First-principles data

Within optB88-vdW, cubic MgLaCu₂ (Fm-3m, No. 225) (biaxially strained by +1.2% in the (111) plane) (remark: doubtful) is found to have an E(ε) − E(0) of 0.219 meV atom⁻¹.

tetragonal Ag₂AlBS₄ (I-4, No. 82) (biaxially strained by +0.75% in the (001) plane) was studied in r²SCAN, where its E(ε) − E(0) equals 0.532 meV atom⁻¹ and its average in-plane stress (tensile positive) equals 0.589 GPa.

Within DFT-LDA, triclinic RbLi₂BiBr₃Cl₃ (P1, No. 1) (under biaxial strain of +1% in the (100) plane, other dimensions fixed) is found to have an E(ε) − E(0) of 0.703 meV atom⁻¹ and an average in-plane stress (tensile positive) of 0.365 GPa.

matlockite-type BaFCl (+1.2% shear, axes [001] and [110]) was studied in PET-MAD-S 1.6 (machine-learned potential), where its E(ε) − E(0) equals 0.231 meV atom⁻¹ and its τ_shear equals 0.249 GPa.

tetragonal BaSiN₂ (I-42d, No. 122) (under biaxial strain of +2.4% in the (110) plane, other dimensions fixed) was studied in SOGGA11, where its E(ε) − E(0) equals 12.19 meV atom⁻¹ and its average in-plane stress (tensile positive) equals 5.819 GPa.

trigonal MgCd₂S₃ (P-3m1, No. 164) (biaxially strained by +1.5% in the (0001) plane) was studied in DFT-LDA, where its E(ε) − E(0) equals 3.639 meV atom⁻¹ and its average in-plane stress (tensile positive) equals 2.068 GPa.

cubic TiMnRhGe (F-43m, No. 216) (biaxially strained by +0.8% in the (001) plane) was studied in GGA-PBEsol, where its E(ε) − E(0) equals 1.823 meV atom⁻¹ and its average in-plane stress (tensile positive) equals 3.171 GPa.

cubic Ti₆PdPt (Pm-3, No. 200) (biaxially strained by +1.5% in the (110) plane) was studied in EAM (force field), where its E(ε) − E(0) equals 2.991 meV atom⁻¹ and its average in-plane stress (tensile positive) equals 1.817 GPa.

Within r²SCAN, CdZnSe2 (P-4m2) (-1% biaxial strain in the (001) plane) is found to have an E(ε) − E(0) of 1.025 meV atom⁻¹ and an average in-plane stress (tensile positive) of -0.598 GPa.

monoclinic Ba₂Cu₂STeSe (Cm, No. 8) (biaxially strained by +1% in the (001) plane) was studied in PET-MAD-S 1.6 (machine-learned potential), where its E(ε) − E(0) equals 1.029 meV atom⁻¹ and its average in-plane stress (tensile positive) equals 0.625 GPa.

Within OFR2, rhombohedral MgZn₄S₃Se₂ (R3m, No. 160) (+3.6% strain applied along the [1-100] axis) is found to have an E(ε) − E(0) of 5.675 meV atom⁻¹ and an applied uniaxial stress (σ > 0 for tension) of 2.834 GPa.

Within SevenNet-l3i5 (machine-learned potential), trigonal HfMoSi₂C₄ (P3m1, No. 156) (biaxially strained by -2% in the (0001) plane) is found to have an E(ε) − E(0) of 12.10 meV atom⁻¹ and an average in-plane stress (tensile positive) of -7.578 GPa.

Within SevenNet-0 (machine-learned potential), tetragonal Ca₄AuCu (I422, No. 97) (biaxially strained by +2% in the (001) plane) is found to have an E(ε) − E(0) of 4.329 meV atom⁻¹ and an average in-plane stress (tensile positive) of 1.155 GPa.

Within PET-OMAD-S (machine-learned potential), trigonal MgZn₂SeTe₂ (P3m1, No. 156) (under uniaxial strain of +3.6% in the [0001] direction, other dimensions fixed) is found to have an E(ε) − E(0) of 9.434 meV atom⁻¹ and an applied uniaxial stress (σ > 0 for tension) of 2.979 GPa.

2H-YCuO₂ (P6₃/mmc, No. 194) (biaxially strained by +1.6% in the (10-10) plane) was studied in PET-OMat-S (machine-learned potential), where its E(ε) − E(0) equals 6.483 meV atom⁻¹ and its average in-plane stress (tensile positive) equals 4.016 GPa.

Within r²SCAN, hexagonal ZnMoN₂ (P6₃/mmc, No. 194) (biaxially strained by +0.5% in the (0001) plane) is found to have an E(ε) − E(0) of 0.988 meV atom⁻¹ and an average in-plane stress (tensile positive) of 3.337 GPa.

Na2LaBiTeS3 (Pm) (-0.5% uniaxial strain along [001]) was studied in r2SCAN+rVV10+SOC, where its E(ε) − E(0) equals 0.114 meV atom⁻¹ and its applied uniaxial stress (σ > 0 for tension) equals -0.278 GPa.

monoclinic Pt₃TeS₅ (Cm, No. 8) (+3% strain applied along the [010] axis) was studied in HSE06+D3(BJ), where its E(ε) − E(0) equals 8.965 meV atom⁻¹ and its applied uniaxial stress (σ > 0 for tension) equals 5.307 GPa.

Within r²SCAN, BeHgZn2S4 (R3m) (+1.5% uniaxial strain along [1-100], other dimensions held) is found to have an E(ε) − E(0) of 1.514 meV atom⁻¹ and an applied uniaxial stress (σ > 0 for tension) of 1.615 GPa.

Within PET-OMat-S (machine-learned potential), trigonal VTi₂SiC₄ (P3m1, No. 156) (-1.5% strain applied along the [11-20] axis) is found to have an E(ε) − E(0) of 1.780 meV atom⁻¹ and an applied uniaxial stress (σ > 0 for tension) of -3.197 GPa.

triclinic GaPSSe₃ (P1, No. 1) (biaxially strained by +1% in the (001) plane) was studied in GGA-PBEsol, where its E(ε) − E(0) equals 0.263 meV atom⁻¹ and its average in-plane stress (tensile positive) equals 0.172 GPa.

Within r²SCAN, Sr2SnO4 (Cmce) (-3% biaxial strain in the (100) plane, other dimensions held) is found to have an E(ε) − E(0) of 28.06 meV atom⁻¹ and an average in-plane stress (tensile positive) of -10.89 GPa.

rhombohedral BaPdCuGa (R3m, No. 160) (biaxially strained by +1.5% in the (0001) plane) was studied in PET-OMAD-S (machine-learned potential), where its E(ε) − E(0) equals 4.290 meV atom⁻¹ and its average in-plane stress (tensile positive) equals 1.925 GPa.

4H-SiC (P63mc) (-2.4% biaxial strain in the (0001) plane) was studied in r²SCAN, where its E(ε) − E(0) equals 24.77 meV atom⁻¹ and its average in-plane stress (tensile positive) equals -16.67 GPa.